Simulation summary

Calculations on Rb2TlCrBr6 (space group P21/c) with r2SCAN+U+rVV10 shifted to the HSE06 gap yield an index of refraction at 589 nm along a principal axis tilted 5° from a of 2.17, a refractive index n along [010] at λ = 589 nm of 2.22 and a refractive index n for 589 nm light polarised almost normal to the a–b plane of 2.24.